{"compound": "beta-Bi2Ti4O11", "system": "(001) biaxial strain, ε∥ = +2%, ε⊥ = 0", "method": "DD-r2SCANH", "calculated smallest direct gap [eV]": 4.275}